First-principles data

crystal & functional & remark & result \\
\hline
a single W adatom on W(110) with Cr in a quarter of its top layer & GGA-PBEsol & not checked against measurements; the added element's arrangement is assumed & Ea for hopping along the fast-diffusion direction 1.559 eV \\
isolated W adatom on Cu(111) whose top layer contains Ru at a fraction of 1/4 & r2SCAN+rVV10 & not checked against measurements; the adatom is metastable, as it's lower once it enters or rearranges the surface; the slab's magnetism may be an artefact; the added element's arrangement is assumed & Ea for hopping along the fast-diffusion direction 0.531 eV; Ea (exchange mechanism, adatom with surface atom) 0.960 eV \\